Simulation summary

* CuGe$_2$Sr [#166]: MACE-MPA-0 (machine-learned potential) shear modulus (Hill average) 23.29 GPa, Young's modulus (Hill average) 61.25 GPa, elastic constant C11 99.98 GPa, elastic constant C12 44.74 GPa, elastic constant C13 32.62 GPa, elastic constant C33 82.07 GPa
* Nb$_2$Ni [#140]: r²SCAN (remark: without LO-TO splitting) highest zone-center phonon 317 cm-1
* AgMg$_2$Sb [#225]: GGA-PBEsol shear modulus (Hill average) 21.57 GPa, Young's modulus (Hill average) 57.50 GPa, elastic constant C11 91.17 GPa, elastic constant C12 40.43 GPa, elastic constant C44 19.35 GPa, Poisson's ratio (Hill average) 0.333
* BGaP$_2$ [#115]: rSCAN electron effective mass 0.26 m_e
* Co$_5$Rh [#123]: HSE (remark: without LO-TO splitting) highest zone-center phonon 299 cm-1
* CdCo$_4$Hf$_2$ZnZr$_2$ [#5]: PET-OMat-S (machine-learned potential) shear modulus (Hill average) 36.81 GPa, Young's modulus (Hill average) 101.4 GPa, highest zone-centre vibration of the computed cell 247.7 cm⁻¹, energy of mixing from HfZrCo2Zn and HfZrCo2Cd in the Imm2 structure 0.972 meV/atom, Poisson's ratio (Hill average) 0.377, longitudinal speed of sound in a polycrystal 4.394 km/s
* NbCo4Al [F-43m], +0.75% uniaxial strain along [001]: GGA-PBEsol (remark: without LO-TO splitting) highest zone-center phonon 406 cm-1
* Ba$_2$HfN$_4$Zr [#82]: LDA calculated band gap 2.07 eV
* Ba$_2$CdO$_3$ [#164]: mBEEF volume 18.4 Å³/atom
* BeCd$_2$HgS$_4$ [#25]: GGA-PBEsol (remark: doubtful) hole mass (harmonic mean over directions) 0.351 m_e
* LiO$_2$Sr [#123]: HSE density of states within about 0.2 eV of the Fermi level 0.598 states/eV per atom, mean Fermi velocity 3.295 10⁵ m/s
* AsGe$_4$P$_3$ [#107], under 3 GPa pressure: r²SCAN lattice constant a 5.018 Å, lattice constant c 11.34 Å, density 5.330 g/cm³, mean distance to the nearest neighbour 2.384 Å, shortest distance from As to its first shell of neighbours 2.450 Å, longest distance from As to its first shell of neighbours 2.561 Å
* HfNi$_6$Sc$_3$Zr$_2$ [#12]: HSE volume 16.0 Å³/atom
* InAsSSe3 [P1]: r²SCAN0 calculated band gap 3.20 eV
* Co4N [Pm-3m], +2.4% biaxial strain in the (001) plane: GGA-PBEsol magnetic moment 1.25 μB/atom
* As$_2$K$_3$Na$_6$P [#71]: PBEsol+D3 calculated smallest direct gap 0.615 eV
* Ca2Sn [Fm-3m], on the lattice of Ca2Ge: HSE calculated band gap 0.97 eV [experiment: unstrained Ca2Sn (Pnma): band gap = 0.9 eV (298 K)]
* YAuP [P-6m2]: SevenNet-0 (machine-learned potential) lowest optical phonon at the zone centre (negative if imaginary) 30.31 cm⁻¹
* Mo2Ru2CN [Pm]: r²SCAN resistivity at 300 K 51.7 μΩ cm
* Sr2Ru4Ge2AsP [Amm2], +2% biaxial strain in the (100) plane: GGA-PBEsol (remark: without LO-TO splitting) highest zone-center phonon 378 cm-1
* AlCoLiV [#216]: vdW-DF-cx formation energy -0.25 eV/atom
* CuIn2AsSe2 [I-4m2]: LDA volume 24.8 Å³/atom
* AsCa$_2$ClS$_2$Sr$_2$ [#44]: r²SCAN hole mass (harmonic mean over directions) 0.491 m_e
* Br$_6$HgPdTl$_2$ [#12]: r²SCAN+SOC volume 33.2 Å³/atom
* CuNi [#38]: r²SCAN density of states within about 0.2 eV of the Fermi level 0.939 states/eV per atom, spin polarisation near the Fermi level -61.69 %, largest spin moment on one atom 0.522 μB, Drude plasma energy (mean over directions) 4.871 eV, resistivity times mean free path, ρλ (mean over directions) 9.656 10⁻¹⁶ Ω m²
* PtSe$_6$SnTi [#156]: rVV10 elastic constant C33 39.66 GPa, elastic constant C44 11.09 GPa, Poisson's ratio (Hill average) 0.289
* Hf$_3$N$_6$Nb$_2$Zr [#187]: SCAN density of states within about 0.4 eV of the Fermi level 0.330 states/eV per atom
* Mo$_6$Ta [#166], -1% (0001) biaxial strain: r²SCAN+SOC volume 15.8 Å³/atom
* PbTi$_3$ [#194]: GAM density of states within about 0.2 eV of the Fermi level 1.253 states/eV per atom
* Ge$_2$Pd$_5$Si$_3$ [#123], lattice fixed to that of Ru$_5$Ge$_2$Si$_3$: r²SCAN resistivity at 300 K 12.9 μΩ cm
* CsNa2RhCl6 [R-3], at 4 GPa: MN12-SX calculated band gap 4.29 eV
* FrBiF6 [R-3]: rVV10 calculated band gap 2.44 eV